First-principles data

4H-SiC (space group P63mc), As on Si's site next to interstitial C, 4H polytype, charge 0, spin 1/2, on the hexagonal site of Si, about Cs symmetry, nucleus: C with 4 Si at 1.85 to 1.91 Å, 2.64 Å from the atom with the most spin, mean of 2 alike by DD-PBE0 on HSE06 geometries → A_iso(¹³C) 24.6 MHz, anisotropic ¹³C HFC A_aniso (A∥ = A_iso + 2A_aniso) 2.78 MHz, net unpaired spin inside the atomic Voronoi polyhedron 0.026 electrons